First-principles data

Formula & Space group & Case & Theory & Remark & Surface energy [J/m2] \\
\hline
La2Pd4Al3 & C2/m & (001) surface & DFT-r2SCAN & perhaps lowered by a distortion & 0.74 \\
rhombohedral Zn$_3$InGaO$_6$ (11$\bar{2}$0) & #160 & - & DFT-r2SCAN & - & 1.20 \\